Within HSE06+BSE, Ba2CaV2O8 in R-3m is found to have an electron–hole binding energy of the lowest direct excitonic state of 1.942 eV, an energy of the first bright exciton of 3.795 eV and a refractive index at λ = 589 nm from the Bethe–Salpeter equation of 2.003.
Within HSE06+BSE, RbClF2 in R-3m is found to have an electron–hole binding energy of the lowest direct excitonic state of 4.689 eV and an energy of the first bright exciton of 4.702 eV.
Within HSE06+BSE, CsIO3 in Pmn2_1 is found to have an electron–hole binding energy of the lowest direct excitonic state of 1.058 eV, an energy of the first bright exciton of 3.422 eV and a refractive index at λ = 589 nm from the Bethe–Salpeter equation of 1.913.
Within HSE06+BSE, powellite (CaMoO4) (under biaxial strain of +2% in the (001) plane) is found to have an electron–hole binding energy of the lowest direct excitonic state of 1.421 eV, an energy of the first bright exciton of 3.798 eV and a refractive index at λ = 589 nm from the Bethe–Salpeter equation of 2.095. When unstrained CaMoO4 (powellite, tetragonal, I41/a) is measured, the refractive index is 1.974 (at 589 nm).
Li3H3I2ClBr3 in Cm was studied in HSE06+BSE, where its electron–hole binding energy of the lowest direct excitonic state equals 1.462 eV, its energy of the first bright exciton equals 4.038 eV and its refractive index at λ = 589 nm from the Bethe–Salpeter equation equals 1.939.
CuGaC4N4 in P-43m (+1.5% [111] uniaxial strain, lateral dimensions fixed) was studied in HSE06+BSE, where its electron–hole binding energy of the lowest direct excitonic state equals 1.720 eV, its energy of the first bright exciton equals 3.114 eV and its refractive index at λ = 589 nm from the Bethe–Salpeter equation equals 1.882.
KInCl3 in R3 (under biaxial strain of +1% in the (0001) plane) was studied in G0W0+BSE, where its electron–hole binding energy of the lowest direct excitonic state equals 0.817 eV, its energy of the first bright exciton equals 4.038 eV and its refractive index at λ = 589 nm from the Bethe–Salpeter equation equals 1.839.
Within HSE06+BSE, tetragonal BaWO4 (at a pressure of 6 GPa) is found to have an electron–hole binding energy of the lowest direct excitonic state of 1.820 eV, an energy of the first bright exciton of 4.829 eV and a refractive index at λ = 589 nm from the Bethe–Salpeter equation of 1.988. When BaWO4 (tetragonal, I41/a) at ambient pressure is measured, the refractive index is 1.84 (at 1064 nm).
Within HSE06+BSE, ordered BCl0.5Br2.5 in Pm is found to have an electron–hole binding energy of the lowest direct excitonic state of 2.888 eV and an energy of the first bright exciton of 3.705 eV.
ceria (CeO2) in Fm-3m (+2.4% uniaxial strain along [110], other dimensions held) was studied in HSE06+BSE (remark: doubtful), where its electron–hole binding energy of the lowest direct excitonic state equals 0.430 eV, its energy of the first bright exciton equals 3.102 eV and its refractive index at λ = 589 nm from the Bethe–Salpeter equation equals 2.793. In experiments on unstrained CeO2 (cubic, Fm-3m), the refractive index is 2.2 (at 5000 nm).
K2TlCl3 in Immm (+0.5% biaxial strain in the (100) plane) was studied in HSE06+BSE (remark: doubtful: the k-points may have missed a band edge, or a crossing of bands), where its electron–hole binding energy of the lowest direct excitonic state equals 1.220 eV, its energy of the first bright exciton equals 3.714 eV and its refractive index at λ = 589 nm from the Bethe–Salpeter equation equals 1.993.
Within G0W0+BSE, SnSi4O9 in C2 is found to have an electron–hole binding energy of the lowest direct excitonic state of 0.762 eV, an energy of the first bright exciton of 4.556 eV and a refractive index at λ = 589 nm from the Bethe–Salpeter equation of 1.911.
YKSTe in R3m was studied in HSE06+BSE, where its electron–hole binding energy of the lowest direct excitonic state equals 0.352 eV and its energy of the first bright exciton equals 2.477 eV.
TlNO3 in R3m (lattice fixed to that of KNO3) was studied in HSE06+BSE, where its electron–hole binding energy of the lowest direct excitonic state equals 2.666 eV and its energy of the first bright exciton equals 2.679 eV.
Within HSE06+BSE, LiAg2BiCl6 in R3 is found to have an electron–hole binding energy of the lowest direct excitonic state of 0.883 eV, an energy of the first bright exciton of 3.479 eV and a refractive index at λ = 589 nm from the Bethe–Salpeter equation of 2.165.
Within G0W0+BSE, LiAlS2 in P6_3/mmc is found to have an electron–hole binding energy of the lowest direct excitonic state of 0.364 eV and a refractive index at λ = 589 nm from the Bethe–Salpeter equation of 2.351.